Simulation summary

scalar-relativistic r2SCAN run on Na + Cs system (two neutral atoms in free space), lowest electronic state found, spin-unrestricted (remark: the basis may hold a barely bound electron too tightly) finished: expectation value of S² (0.35 Å apart) = 0.00
scalar-relativistic r2SCAN run on C + Ga system (two neutral atoms in free space), lowest electronic state found, spin-unrestricted finished: expectation value of S² (1.5 Å apart) = 3.76, expectation value of S² (1.6 Å apart) = 3.76
scalar-relativistic r2SCAN run on Rb + Bi system (two neutral atoms in free space), lowest electronic state found, spin-unrestricted finished: expectation value of S² (1.4 Å apart) = 0.00, expectation value of S² (1.5 Å apart) = 0.00, expectation value of S² (1.6 Å apart) = 0.00, expectation value of S² (1.8 Å apart) = 0.00, expectation value of S² (2 Å apart) = 0.00, expectation value of S² (2.2 Å apart) = 0.00
scalar-relativistic r2SCAN run on an isolated pair of neutral Ar and Hg atoms, lowest electronic state found, spin-unrestricted finished: expectation value of S² (0.7 Å apart) = 0.00, expectation value of S² (0.8 Å apart) = 0.00, expectation value of S² (0.9 Å apart) = 0.00, expectation value of S² (1 Å apart) = 0.00, expectation value of S² (1.1 Å apart) = 0.00, expectation value of S² (1.2 Å apart) = 0.00
scalar-relativistic r2SCAN run on O + Cr system (two neutral atoms in free space), lowest electronic state found, spin-unrestricted finished: expectation value of S² (0.125 Å apart) = 2.00, expectation value of S² (0.15 Å apart) = 2.00, expectation value of S² (0.2 Å apart) = 0.00, expectation value of S² (0.25 Å apart) = 0.00, expectation value of S² (0.3 Å apart) = 0.00, expectation value of S² (0.35 Å apart) = 0.00
scalar-relativistic r2SCAN run on Y + Ir system (two neutral atoms in free space), lowest electronic state found, spin-unrestricted finished: expectation value of S² (0.8 Å apart) = 0.27, expectation value of S² (0.9 Å apart) = 0.00, expectation value of S² (1 Å apart) = 0.00, expectation value of S² (1.1 Å apart) = 0.00, expectation value of S² (1.2 Å apart) = 0.00, expectation value of S² (1.3 Å apart) = 0.00
scalar-relativistic r2SCAN run on O + Nb system (two neutral atoms in free space), lowest electronic state found, spin-unrestricted finished: expectation value of S² (0.45 Å apart) = 0.75, expectation value of S² (0.5 Å apart) = 0.75, expectation value of S² (0.6 Å apart) = 0.77, expectation value of S² (0.7 Å apart) = 0.76, expectation value of S² (0.8 Å apart) = 3.75, expectation value of S² (0.9 Å apart) = 3.75
scalar-relativistic r2SCAN run on an isolated pair of neutral Se and Sn atoms, lowest electronic state found, spin-unrestricted finished: expectation value of S² (2.2 Å apart) = 0.00
scalar-relativistic r2SCAN run on an isolated pair of neutral H and Sr atoms, lowest electronic state found, spin-unrestricted finished: expectation value of S² (0.05 Å apart) = 1.25, expectation value of S² (0.07 Å apart) = 1.28, expectation value of S² (0.1 Å apart) = 0.75, expectation value of S² (0.125 Å apart) = 0.75, expectation value of S² (0.15 Å apart) = 0.75, expectation value of S² (0.2 Å apart) = 0.76
scalar-relativistic r2SCAN run on Al + Pt system (two neutral atoms in free space), lowest electronic state found, spin-unrestricted finished: expectation value of S² (1.2 Å apart) = 0.76, expectation value of S² (1.3 Å apart) = 0.77, expectation value of S² (1.4 Å apart) = 0.77, expectation value of S² (1.5 Å apart) = 0.77, expectation value of S² (1.6 Å apart) = 0.76, expectation value of S² (1.8 Å apart) = 0.76
scalar-relativistic r2SCAN run on Ne + Sc system (two neutral atoms in free space), lowest electronic state found, spin-unrestricted finished: expectation value of S² (0.4 Å apart) = 0.75, expectation value of S² (0.45 Å apart) = 1.06, expectation value of S² (0.5 Å apart) = 3.76, expectation value of S² (0.6 Å apart) = 3.75, expectation value of S² (0.7 Å apart) = 3.75, expectation value of S² (0.8 Å apart) = 3.75
scalar-relativistic r2SCAN run on Cr + Ni system (two neutral atoms in free space), lowest electronic state found, spin-unrestricted finished: expectation value of S² (2 Å apart) = 6.72
scalar-relativistic r2SCAN run on Be + Rh system (two neutral atoms in free space), lowest electronic state found, spin-unrestricted finished: expectation value of S² (0.9 Å apart) = 0.75, expectation value of S² (1 Å apart) = 0.75, expectation value of S² (1.1 Å apart) = 0.76, expectation value of S² (1.2 Å apart) = 0.78, expectation value of S² (1.3 Å apart) = 0.77, expectation value of S² (1.4 Å apart) = 0.78
scalar-relativistic r2SCAN run on Br + Ir system (two neutral atoms in free space), lowest electronic state found, spin-unrestricted finished: expectation value of S² (1.4 Å apart) = 2.02, expectation value of S² (1.5 Å apart) = 2.02, expectation value of S² (1.6 Å apart) = 2.02, expectation value of S² (1.8 Å apart) = 2.02, expectation value of S² (2 Å apart) = 2.02, expectation value of S² (2.2 Å apart) = 2.02
scalar-relativistic r2SCAN run on Ga + Pb system (two neutral atoms in free space), lowest electronic state found, spin-unrestricted finished: expectation value of S² (0.8 Å apart) = 0.75, expectation value of S² (0.9 Å apart) = 0.75, expectation value of S² (1 Å apart) = 0.76, expectation value of S² (1.1 Å apart) = 0.76, expectation value of S² (1.2 Å apart) = 0.76, expectation value of S² (1.3 Å apart) = 0.76
scalar-relativistic r2SCAN run on Ar + V system (two neutral atoms in free space), lowest electronic state found, spin-unrestricted finished: expectation value of S² (0.2 Å apart) = 0.78, expectation value of S² (0.25 Å apart) = 3.75, expectation value of S² (0.3 Å apart) = 0.78, expectation value of S² (0.35 Å apart) = 3.75, expectation value of S² (0.4 Å apart) = 3.75, expectation value of S² (0.45 Å apart) = 0.75
scalar-relativistic r2SCAN run on N + Re system (two neutral atoms in free space), lowest electronic state found, spin-unrestricted finished: expectation value of S² (0.2 Å apart) = 0.00, expectation value of S² (0.25 Å apart) = 0.00, expectation value of S² (0.3 Å apart) = 0.00, expectation value of S² (0.35 Å apart) = 0.00, expectation value of S² (0.4 Å apart) = 0.00, expectation value of S² (0.45 Å apart) = 0.00
scalar-relativistic r2SCAN run on an isolated pair of neutral Y and Ag atoms, lowest electronic state found, spin-unrestricted finished: expectation value of S² (1.3 Å apart) = 2.03, expectation value of S² (1.4 Å apart) = 2.08, expectation value of S² (1.5 Å apart) = 2.01, expectation value of S² (1.6 Å apart) = 2.01, expectation value of S² (1.8 Å apart) = 2.01, expectation value of S² (2 Å apart) = 0.79
scalar-relativistic r2SCAN run on He + Br system (two neutral atoms in free space), lowest electronic state found, spin-unrestricted finished: expectation value of S² (0.7 Å apart) = 0.75, expectation value of S² (0.8 Å apart) = 0.75, expectation value of S² (0.9 Å apart) = 0.75, expectation value of S² (1 Å apart) = 0.75, expectation value of S² (1.1 Å apart) = 0.75, expectation value of S² (1.2 Å apart) = 0.75
scalar-relativistic r2SCAN run on Mg + Sc system (two neutral atoms in free space), lowest electronic state found, spin-unrestricted finished: expectation value of S² (0.45 Å apart) = 0.75, expectation value of S² (0.5 Å apart) = 0.75, expectation value of S² (0.6 Å apart) = 0.75, expectation value of S² (0.7 Å apart) = 0.75, expectation value of S² (0.8 Å apart) = 0.76, expectation value of S² (0.9 Å apart) = 3.84
scalar-relativistic r2SCAN run on an isolated pair of neutral Ca and Cr atoms, lowest electronic state found, spin-unrestricted finished: expectation value of S² (0.2 Å apart) = 0.00, expectation value of S² (0.25 Å apart) = 0.00, expectation value of S² (0.3 Å apart) = 0.00, expectation value of S² (0.35 Å apart) = 0.00, expectation value of S² (0.4 Å apart) = 0.00, expectation value of S² (0.45 Å apart) = 0.00
scalar-relativistic r2SCAN run on Cr + Co system (two neutral atoms in free space), lowest electronic state found, spin-unrestricted finished: expectation value of S² (0.2 Å apart) = 1.34, expectation value of S² (0.25 Å apart) = 1.43, expectation value of S² (0.3 Å apart) = 1.26, expectation value of S² (0.35 Å apart) = 0.77, expectation value of S² (0.4 Å apart) = 0.76, expectation value of S² (0.45 Å apart) = 0.77
scalar-relativistic r2SCAN run on an isolated pair of neutral Ar and Pd atoms, lowest electronic state found, spin-unrestricted finished: expectation value of S² (1.2 Å apart) = 0.00, expectation value of S² (1.3 Å apart) = 0.00, expectation value of S² (1.4 Å apart) = 0.00, expectation value of S² (1.5 Å apart) = 0.00, expectation value of S² (1.6 Å apart) = 0.00, expectation value of S² (1.8 Å apart) = 0.00
scalar-relativistic r2SCAN run on Rh + Bi system (two neutral atoms in free space), lowest electronic state found, spin-unrestricted finished: expectation value of S² (0.4 Å apart) = 0.00, expectation value of S² (0.45 Å apart) = 0.00, expectation value of S² (0.5 Å apart) = 2.01, expectation value of S² (0.6 Å apart) = 1.00, expectation value of S² (0.7 Å apart) = 2.01, expectation value of S² (0.8 Å apart) = 2.01